Computed values

AlCsS2 [C2/c, #15], -2.25% uniaxial strain along [010] | r2SCAN meta-GGA | volume 31 Å³/atom